AM05 predicts that MgSiTe4Tl2 in #121 has an average electron effective mass of 0.38 m_e. DFT-r2SCAN gives the (100) surface of Ca2Au2Cu in Immm (4.2 Å film) (remark: doubtful) an electronic density of states near the Fermi level (within about 0.2 eV) of 0.409 states/eV per atom. DFT-PBEsol gives a neutral Ta antisite on the Al site in AlBa2O6Ta in #225 (40-atom simulation cell) (remark: doubtful: the moment doesn't fit the electron count, so bands are partly filled on this k-mesh) a total magnetization of the cell of 1.333 Bohr magnetons and a largest local spin magnetic moment μ_spin of 0.259 Bohr magnetons. DFT-HSE06 predicts that Pd substituting for Cu (site 2 of 2) in La2Cu3Ga in Fmmm (16.7% Pd) has an electronic density of states near the Fermi level (within about 0.4 eV) of 0.645 states/eV per atom. When undoped Si (phase not stated) is measured, the band gap is 1.12 eV (near room temperature). DFT-PBEsol gives a substitutional Ga dopant (site 6 of 9) in Si in #11 (1 in every 36 substituted) a theoretical width of the largest electronic gap close to E_F of 0.499 eV and a theoretical occupied-unoccupied gap of 0.000 eV. HSE03 predicts that the RuSc2Sn(110) surface in #123 (film thickness 4.5 Å) has a workfunction of 3.75 eV. HISS predicts that the Al2As4In3Sb(010) surface in #44 (film thickness 8.5 Å) has a theoretical band gap of 1.46 eV. DFT-PBEsol predicts that Cu2P8SiSn3Zn2 in #5 has a formation energy from the elements of -0.11 eV/atom.